DFT results

r2SCAN+rVV10//rev-vdW-DF2 run on elementary step cyclo[CH(O)CHCHCHCH]* + O* -> cyclo[CCHCH(O)CHCH]* + OH* on the Ir(100) surface (remark: the same calculation in rev-vdW-DF2 missed its lab check; the barrier may be too low, as DFT didn't follow the whole path) finished: reaction barrier referenced to the separately adsorbed reactants = 1.33 eV
rev-vdW-DF2 run on reaction CH₃C(O)₂CHC(CH)O* + O* → CH₃C(O)₂CHC(C)O* + OH* on the Rh(100) surface (remark: this method missed its lab check) finished: reaction barrier referenced to the separately adsorbed reactants = 1.05 eV
optB88-vdW//rev-vdW-DF2 run on the reaction Mo(CH2CHCH2)Cp(CO)2* + O* → Mo(CH2CHCH2)(CO)2* + cyclo[CH(O)CHCHCHCH]* on Mo(321) precovered with 10.8 O per nm², 1.67 nm² cell (remark: the same calculation in rev-vdW-DF2 missed its lab check on clean surfaces' barriers; an adsorbed state may be short-lived; it may split as it lands; the barrier may be far too high, as the path may not begin at the reactant's lowest pose; only an estimate, as no saddle converged) finished: reaction barrier referenced to the separately adsorbed reactants = 3.34 eV
optB88-vdW//rev-vdW-DF2 run on reaction Ru(CH2CHCH2)2(cod)* + O* → Ru(CH2CHCH2)(CH2CCH2)(cod)* + OH* on Ru(0001) precovered with 7.5 O per nm², 1.59 nm² cell, cod: 1,5-cyclooctadiene (remark: the same calculation in rev-vdW-DF2 missed its lab check on clean surfaces' barriers) finished: reaction barrier referenced to the separately adsorbed reactants = 1.63 eV